{"compound": "La2YLuO6", "space_group": "P2_1/c, #14", "system": "substitutional Hf impurity at the Lu site (Hf_Lu), 1-in-4 replacement", "method": "r²SCAN+rVV10", "substitution energy [eV]": 1.9}
{"compound": "MgGa2GeN4", "space_group": "I-42m", "system": "(100) surface, 11.4 Å film", "method": "HSE06", "ionization energy [eV]": 6.6}
{"compound": "MoCo4", "space_group": "C2/m, #12", "method": "r²SCAN", "remark": "doubtful: the result may have an error that comes from the set-up or the analysis", "bulk modulus [GPa]": 168}
{"compound": "L21 TiCo2Al", "system": "substitutional Ge impurity at the Al site (Ge_Al), 1-in-8 replacement", "method": "r²SCAN", "substitution energy [eV]": 0.3}
{"compound": "VNbO4", "space_group": "Pmma", "method": "r²SCAN", "theoretical widest gap near the Fermi level [eV]": 1.644, "theoretical gap between filled and empty levels [eV]": 0.231}
{"compound": "ordered Sc5Sb1.5As1.5", "space_group": "P-62m, #189", "system": "neutral interstitial Sb (Sb_i), 32-atom supercell, referenced to the pure elements", "method": "r²SCAN", "defect formation energy [eV]": -1.6}
{"compound": "Cr3GaHfSe8", "space_group": "R3m, #160", "method": "HSE06", "theoretical widest gap near the Fermi level [eV]": 0.604, "theoretical gap between filled and empty levels [eV]": 0.604, "largest spin moment on one atom [μB]": 3.118}
{"compound": "V2SnO6", "space_group": "P-31m, #162", "system": "(11-20) slab, 9.7 Å thick", "method": "HSE06", "ionization energy [eV]": 6.8}
{"compound": "MgRuIrSn", "space_group": "F-43m, #216", "system": "(110) slab, 4.4 Å thick", "method": "PBEsol+DMFT", "largest lasting moment of a d shell in the paramagnet [μB]": 0.402, "largest instantaneous moment of a d shell [μB]": 1.535, "mass enhancement of the quasiparticles": 1.277}
{"compound": "AlB2-type magnesium diboride", "space_group": "P6/mmm, #191", "method": "LDA", "density of states within about 0.2 eV of the Fermi level [states/eV per atom]": 0.225, "mean Fermi velocity [10⁵ m/s]": 8.793}
{"compound": "In4AlPSb4", "space_group": "Imm2", "system": "(100) surface, 4.4 Å film", "method": "HSE06", "surface energy [J/m2]": 0.4}
{"compound": "Nb2Mo2O11", "space_group": "R-3m, #166", "system": "2D sheet, 2 layers thick", "method": "HSE06+D3", "cleavage energy [J/m2]": 0.4}
{"compound": "L10 VIr", "system": "substitutional Nb impurity at the vanadium site (Nb_V), 1-in-16 replacement", "method": "r²SCAN", "lattice constant a [Å]": 2.746, "lattice constant c [Å]": 3.660, "mean distance from the doped site to its 12 nearest neighbours [Å]": 2.757, "change in volume per atom [%]": 1.151}
{"compound": "AuSb2F12", "space_group": "P-1", "system": "neutral Cu interstitial, 30-atom cell", "method": "r²SCAN+D3(BJ)", "net spin moment of the cell [μB]": 1, "largest spin moment on one atom [μB]": 0.521}
{"compound": "Hf3Mn2Pd", "space_group": "P4/mmm", "method": "PBEsol", "bulk modulus [GPa]": 176}
{"compound": "Ca2Au3Sn2", "space_group": "C2/m", "system": "neutral Ca-on-Sn antisite (13-fold site), 42-atom cell, from the pure elements", "method": "HSE06", "remark": "doubtful: it includes the strain energy of another functional's geometry", "defect formation energy [eV]": -0.3}
{"compound": "Mg2Zn2Se3Te", "space_group": "Cm", "system": "(010) surface, 4.2 Å film", "method": "HSE06", "ionization energy [eV]": 6.6}
{"compound": "LaYSc2O6", "space_group": "Pmn2_1, #31", "method": "PBEsol", "shear modulus (Hill average) [GPa]": 83.12, "Young's modulus (Hill average) [GPa]": 214.6, "Poisson's ratio (Hill average)": 0.291, "longitudinal speed of sound in a polycrystal [km/s]": 7.184, "transverse speed of sound in a polycrystal [km/s]": 3.901}
{"compound": "Sc2SbBi", "space_group": "P63/mmc", "method": "revTPSS", "density of states within about 0.4 eV of the Fermi level [states/eV per atom]": 0.285}
{"compound": "NbNiB2", "space_group": "Pnma, #62", "system": "(001) slab, 8.1 Å thick", "method": "PBEsol", "surface energy [J/m2]": 3.3}
{"compound": "BeHgGeSe4", "space_group": "I-4, #82", "system": "neutral Ge-site vacancy (V_Ge), 35-atom supercell, referenced to the pure elements", "method": "HSE06", "remark": "doubtful: it includes the strain energy of another functional's geometry", "defect formation energy [eV]": 4.9}
{"compound": "K3Ta2NbO9", "space_group": "Cmmm", "method": "r²SCAN", "theoretical widest gap near the Fermi level [eV]": 2.338, "theoretical gap between filled and empty levels [eV]": 2.338}
{"compound": "ordered GaP0.25As0.5Sb0.25", "space_group": "P-42m, #111", "system": "neutral O at an interstitial site (O_i), 32-atom supercell, referenced to the pure elements", "method": "r²SCAN+D3(BJ)-ATM", "remark": "doubtful: it includes the strain energy of another functional's geometry", "defect formation energy [eV]": -1.8}
{"compound": "SrCuAs", "space_group": "P-6m2", "method": "PBEsol", "remark": "without LO-TO splitting", "top optical phonon [cm-1]": 214}